| Formula | Space group | Case | Functional | Result |
|---|---|---|---|---|
| K$_{2}$O$_{7}$PbSn$_{2}$Sr | P3, #143 | - | HSE06+BSE | median optical transition energy 7.109 eV |
| TaNb6WC4 | P3m1 | +1% biaxial strain in the (0001) plane | r2SCAN | lattice constant a 3.153 Å; c lattice constant 19.59 Å; mass per unit volume 9.556 g/cc; mean distance to the closest neighbouring atom 2.191 Å; minimum first-shell coordination distance d$_{min}$ of W 2.144 Å; d$_{max}$ from W to its first coordination shell 2.144 Å |